Formula & Space group & Theory & Mean atomic volume [Å³/atom] \\
\hline
SnIrSe (tin iridium selenide) & P2$_{1}$/c, No. 14 & DFT-r2SCAN & 20.4 \\